Simulation summary

With PBEsol, we obtain for silicon at the Σ13 (510) symmetric tilt boundary about the [001] axis in fcc aluminum (0.82 solutes per nm² of boundary) (remark: the same calculation in r2SCAN missed its lab check) a segregation energy at the most favorable segregation site, referenced to the lowest-energy bulk Al site (negative means segregation is favorable) of -0.36 eV.